First-principles data

| Formula | Symmetry | System | Theory | Result | expt. |
|---|---|---|---|---|---|
| K2Li2SrP2 | R-3m, No. 166 | -2% (0001) biaxial strain | r²SCAN | lattice parameter a 4.416 Å; unit-cell parameter c 37.35 Å; theoretical density 1.908 g cm⁻³; ⟨dNN⟩ 2.841 Å; smallest first-neighbour distance of potassium 3.241 Å; d_max from K to its first coordination shell 3.250 Å | - |
| NbCoSn | P-62m, No. 189 | - | GGA-PBEsol | lattice parameter a 6.710 Å; unit-cell parameter c 3.670 Å; theoretical density 9.419 g cm⁻³; ⟨dNN⟩ 2.555 Å | NbCoSn (MgAgAs type, F-43m): density = 8.54 g/cm³ (X-ray density) |
| Ba6MgAg | I4/mmm, No. 139 | - | r²SCAN | lattice parameter a 6.075 Å; unit-cell parameter c 22.45 Å; theoretical density 3.833 g cm⁻³; ⟨dNN⟩ 3.802 Å | - |
| In4Al3N2As5 | R3m, No. 160 | - | r²SCAN | lattice parameter a 3.951 Å; unit-cell parameter c 68.53 Å; theoretical density 5.069 g cm⁻³; ⟨dNN⟩ 2.347 Å | - |